{"compound": "rhombohedral ordered Si0.5Ge0.5 (11-20)", "space_group": "R-3m", "system": "7.9 Å film, hydrogen-capped", "observed": "Si0.5Ge0.5 (alloy, amorphous): optical gap = 1.45 eV (film, hydrogenated a-Si,Ge:H, about 50 at.% Ge, glow discharge, Tauc plot)", "method": "HSE06@PBE", "calculated E_gap [eV]": 1.82}